Simulation summary

HSE06 on r2SCAN geometries run on low-density non-crystalline InGaZnO4 (mass density 5.24 g/cm³), Zn atom (neighbours O at 1.85, 1.90 and 2.06 Å; nearest metal Ga at 2.97 Å; 6.06 Å from the defect) at an O vacancy (charge +1; the missing O was bonded to 2 In and 1 Ga; nearest metals In at 2.4 Å, In at 2.5 Å, Ga at 3.1 Å, Ga at 3.1 Å and In at 3.5 Å) (remark: not checked against measurements; a learned potential made the glass; the isotropic part lacks core polarization; this form is never the stable one in HSE06) finished: isotropic ⁶⁷Zn hyperfine coupling = 83.2 MHz, principal ⁶⁷Zn hyperfine value (smallest in size) = 74.6 MHz, principal ⁶⁷Zn hyperfine value (middle in size) = 79.0 MHz, principal ⁶⁷Zn hyperfine value (largest in size) = 95.8 MHz